adlayer of TiCp on Si-terminated TiSi(210) (axes b < c < a), simulation cell of 0.97 nm² in the surface plane; optB88-vdW//rev-vdW-DF2 (remark: not checked against measurements); mean formation energy per adsorbate (1.0 per nm², against Ti(s), CH4(g) and H2(g)) 4.19 eV; mean formation energy per adsorbate (2.1 per nm², against Ti(s), CH4(g) and H2(g)) 4.14 eV; mean formation energy per adsorbate (4.1 per nm², against Ti(s), CH4(g) and H2(g)) 4.14 eV
an adlayer of CN on Al-terminated γ-TiAl(110), 1.37 nm² cell; optB88-vdW//rev-vdW-DF2 (remark: not checked against measurements); mean formation energy per adsorbate (0.7 per nm², against CH4(g), NH3(g) and H2(g)) 1.20 eV; mean formation energy per adsorbate (2.9 per nm², against CH4(g), NH3(g) and H2(g)) 1.09 eV
Cp overlayer on the mixed Ni/Si-terminated (111) face of NiSi, simulation cell of 1.16 nm² in the surface plane; rev-vdW-DF2 (remark: not checked against measurements); mean formation energy per adsorbate (0.9 per nm², against CH4(g) and H2(g)) 4.28 eV; mean formation energy per adsorbate (1.7 per nm², against CH4(g) and H2(g)) 4.33 eV; mean formation energy per adsorbate (2.6 per nm², against CH4(g) and H2(g)) 4.37 eV; mean formation energy per adsorbate (5.2 per nm², against CH4(g) and H2(g)) 5.68 eV
adsorbate layer of Al(CH3) on Al3Ta(110) with Al termination, simulation cell of 1.4 nm² in the surface plane; rev-vdW-DF2 (remark: not checked against measurements); mean formation energy per adsorbate (12.2 per nm², against Al(s), CH4(g) and H2(g)) 0.70 eV
C2H5-covered Al/Co-terminated CoAl(110), simulation cell of 0.91 nm² in the surface plane; r2SCAN+rVV10//rev-vdW-DF2 (remark: not checked against measurements; a forced packing, past saturation; the energy of spin polarization is rev-vdW-DF2's; the slab's lower magnetic state isn't used); mean formation energy per adsorbate (9.9 per nm², against CH4(g) and H2(g)) 2.18 eV; mean formation energy per adsorbate (11.0 per nm², against CH4(g) and H2(g)) 2.56 eV
an adlayer of OH on Al-terminated Al3Ti(110), 1.4 nm² cell; RPBE//rev-vdW-DF2 (remark: not checked against measurements); mean formation energy per adsorbate (0.7 per nm², against H2O(g) and H2(g)) -0.93 eV
layer of Me-amd* on Ru(0001), 1.59 nm² cell, Me-amd: N,N'-dimethylacetamidinate; rev-vdW-DF2 (remark: not checked against measurements); mean formation energy per adsorbate (0.6 per nm², against CH4(g), NH3(g) and H2(g)) 2.49 eV; mean formation energy per adsorbate (1.3 per nm², against CH4(g), NH3(g) and H2(g)) 2.59 eV; mean formation energy per adsorbate (1.9 per nm², against CH4(g), NH3(g) and H2(g)) 2.69 eV; mean formation energy per adsorbate (2.5 per nm², against CH4(g), NH3(g) and H2(g)) 2.75 eV; mean formation energy per adsorbate (3.1 per nm², against CH4(g), NH3(g) and H2(g)) 2.83 eV; mean formation energy per adsorbate (3.8 per nm², against CH4(g), NH3(g) and H2(g)) 2.99 eV
an adlayer of atomic Ni on Ni-terminated δ-Ni2Si(100) (axes b < a < c), 1.05 nm² cell; r2SCAN+rVV10//rev-vdW-DF2 (remark: not checked against measurements; lies above a mixture of thinner and denser layers in rev-vdW-DF2; may include the slab's own magnetism); mean formation energy per adsorbate (7.6 per nm², against Ni(s)) 0.33 eV; mean formation energy per adsorbate (11.5 per nm², against Ni(s)) 0.36 eV; mean formation energy per adsorbate (13.4 per nm², against Ni(s)) 0.34 eV; mean formation energy per adsorbate (17.2 per nm², against Ni(s)) 0.27 eV
N-covered Ir(111) surface (atomic N adlayer), simulation cell of 1.03 nm² in the surface plane; RPBE//rev-vdW-DF2; mean formation energy per adsorbate (1.0 per nm², against N2(g)) 0.10 eV; mean formation energy per adsorbate (3.9 per nm², against N2(g)) 0.19 eV; mean formation energy per adsorbate (5.8 per nm², against N2(g)) 0.37 eV; mean formation energy per adsorbate (7.8 per nm², against N2(g)) 0.57 eV; mean formation energy per adsorbate (9.7 per nm², against N2(g)) 0.78 eV; mean formation energy per adsorbate (11.6 per nm², against N2(g)) 0.98 eV
SiH/Rh(211), simulation cell of 1.07 nm² in the surface plane; optB88-vdW//rev-vdW-DF2 (remark: lies above a mixture of thinner and denser layers in rev-vdW-DF2); mean formation energy per adsorbate (13.1 per nm², against SiH4(g) and H2(g)) -1.43 eV
adsorbate layer of CH3O on CoSi2(111) with Si termination, simulation cell of 1.12 nm² in the surface plane; optB88-vdW//rev-vdW-DF2 (remark: not checked against measurements; the surface itself rearranges; may be far too high, as forms that rebuild the surface were set aside); mean formation energy per adsorbate (11.7 per nm², against CH4(g), H2O(g) and H2(g)) 0.54 eV; mean formation energy per adsorbate (12.6 per nm², against CH4(g), H2O(g) and H2(g)) 0.77 eV
C5H5 adsorbate layer on the cobalt (0001) surface, simulation cell of 0.85 nm² in the surface plane; RPBE//rev-vdW-DF2 (remark: not checked against measurements); mean formation energy per adsorbate (1.2 per nm², against CH4(g) and H2(g)) 6.26 eV; mean formation energy per adsorbate (2.4 per nm², against CH4(g) and H2(g)) 6.57 eV; mean formation energy per adsorbate (3.5 per nm², against CH4(g) and H2(g)) 6.99 eV